DFT results

Formula & Space group & Case & Functional & Enthalpy of formation [eV atom⁻¹] \\
\hline
ScGaNb$_2$O$_8$ & P2 & (1+1) SL & r2SCAN & -3.00 \\